Simulation summary

HLaPdSi [P4/nmm, No. 129]
functional: r2SCAN
resistivity ρ at 300 K: 32 uOhm cm

ZrGe2O6 [P-31m]
functional: r2SCAN
enthalpy of formation: -2.4 eV atom⁻¹